Calculated properties

Calculations on the band of the Si-O stretch of OH bonded to Si (the lower in wavenumber of 2 such; 2 modes per cell) at the reacting site after the step O-Ru(C5H5)* + HCOOH → O-Ru(O2CH)* + CpH (earlier: RuCp2 binds at O-H and loses Cp as CpH) on (101)-oriented alpha-cristobalite SiO<sub>2</sub> with 4.9 Q3 Si-OH surface sites per nm² (cell covering 1.6 square nanometres) with PBEsol (remark: the product may have lower forms) yield a mean length of the stretching bonds of 1.639 Å. Calculations on the reaction Co* + F* + HCl(g) → CoCl* + HF(g) at a top Co atom (originally bonded to 5 F) on CoF2(110) (1.25 nm² cell) with rev-vdW-DF2//r2SCAN+rVV10 (remark: not checked against measurements; its electronic state is in doubt) yield a reaction energy of the ligand's uptake of -0.48 eV. With PBE0-D3(BJ)/SMD//B3LYP-D4, we obtain for HF<sub>2</sub>⁻ attack on the Ge-Ge bond of GeH-Ge in water, at a corner site of a ten-atom Ge cluster capped with H that models a Ge(111) surface (reactants plus 3 explicit H2O, etchant conc. 1 M, direct non-adduct route) (remark: this method missed its lab check; no saddle was found, so a constrained structure stands in for it) a Gibbs energy of the first transition state relative to the separated reactants (Ge-F forms, Ge-Ge breaks and 2 H transfers, 25 °C) of 160.9 kJ/mol. Calculations on the reaction Co(iPr-amd)2* → Co(CH3CH(CH2)NC(CH3)NCH(CH3)CH3)(iPr-amd)* + H* on Co/Si-terminated CoSi(100) precovered with 0.6 iPr-amd per nm² (1.56 nm² cell, iPr-amd: N,N'-diisopropylacetamidinate) with optB88-vdW//rev-vdW-DF2 (remark: the same calculation in rev-vdW-DF2 missed its lab check on clean surfaces' barriers; the barrier may be far too high, as the path may not begin at the reactant's lowest pose; the clean surface was searched harder than the layer; it binds differently on the clean surface) yield an energy of the transition state less that on the clean surface, both relative to the gas of 2.15 eV. With RPBE//rev-vdW-DF2, we obtain for the reaction HfCpNCl2* → HfNCl2* + (Cp)* on Hf/N-terminated HfN(100) (remark: this method puts whole depositions too far uphill) a reaction energy (each species adsorbed separately) of -0.06 eV. Calculations on an N vacancy with added H near the interface of Si3N4 on the polar faces of Al0.25Ga0.75N (1.4 Å into the Al0.25Ga0.75N from interface 1, the metal face, (0001), of Al0.25Ga0.75N against Si3N4) with HSE06 (remark: one site in one model; the passivant doesn't stay bonded at the defect; its depth differs with its charge; not checked against measurements) yield a passivation reaction energy (negative if exothermic) exchanging atoms with H2 molecules (Fermi level at mid-gap of Al0.25Ga0.75N) of -0.53 eV. Calculations on the reactant complex of the gas-phase abstraction Cu(P(CH3)3)Cp + CH3 → Cu(P(CH2)(CH3)2)Cp + CH4 (doublet) with PBE0-D3(BJ)//ωB97X-D3(BJ) (remark: not checked against measurements) yield an enthalpy at 298 K relative to the separated reactants of -7.6 kJ/mol. With HSE06, we obtain for Pd at the Al position (Pd<sub>Al</sub>) in cubic ordered AlSb<sub>0.75</sub>As<sub>0.25</sub> (P-43m) (ordered structure, atoms exchanged with the bulk elements) (remark: a hybrid suits this metal reservoir poorly; not checked against measurements) a formation energy with Fermi level in mid gap of 1.41 eV, a most stable charge with Fermi level in mid gap of -1 e, a formation energy with Fermi level at valence band top (charge +1) of 1.29 eV, a formation energy with Fermi level at valence band top (charge 0) of 1.50 eV, a formation energy with Fermi level at valence band top (charge -1) of 2.12 eV and a formation energy with Fermi level at valence band top (charge -2) of 3.41 eV.